Crystal  Symmetry  System  Functional  Result
CsC4  No. 51  -  r²SCAN+rVV10  density 4.64 g/cm³; energy above competing phases 103 meV/atom; cohesive energy 6.30 eV/atom; states at Fermi level 0.17 per eV per atom
Nb12InPbSi4C6  P-6  -  DFT (r2SCAN)  density 7.64 g/cm³; energy above competing phases 124 meV/atom; cohesive energy 6.64 eV/atom; states at Fermi level 0.41 per eV per atom
RhGeO4  Cmmm  -  DFT (r2SCAN)  magnetic moment 0.00 μB/atom
CsSc3O2N2  No. 11  -  r²SCAN+rVV10  magnetic moment 0.00 μB/atom
Pb3Bi24ThTe12Se12S4  No. 8  -  DFT (r2SCAN)  magnetic moment 0.00 μB/atom
PaTa(102) slab  No. 129  -  DFT (r2SCAN)  surface energy 1.88 J/m2
K2NaInSb2  No. 72  -  DFT (r2SCAN)  shear modulus 11 GPa; Young's modulus 29 GPa
RbSc3Ta2W2O16  No. 13  -  hybrid DFT (HSE06)  calculated least direct gap 5.02 eV; calculated band gap with spin-orbit coupling 4.96 eV; density 6.59 g/cm³; energy above competing phases 28 meV/atom
WTeO6  No. 148  -  hybrid DFT (HSE06)  calculated band gap 3.48 eV
ordered CuGaTe0.5Se1.5(20-1) slab  No. 5  -  DFT (r2SCAN)  surface energy 0.42 J/m2
Sr2Pd2Zn  Immm  (013) surface  DFT (r2SCAN)  surface energy 0.75 J/m2
Ba8O(O2)7  C2/m  -  DFT (r2SCAN)  volume 17.1 Å³/atom
Ag24As7PS32  No. 8  -  r²SCANh  formation energy -0.20 eV/atom
olivine-type CaYGaO4  No. 62  -  hybrid DFT (HSE06)  magnetic moment 0.00 μB/atom
Ca2ZrO4  No. 26  -  DFT (r2SCAN)  volume 13.1 Å³/atom
V4Pt2C3  No. 164  -  DFT (r2SCAN)  bulk modulus 272 GPa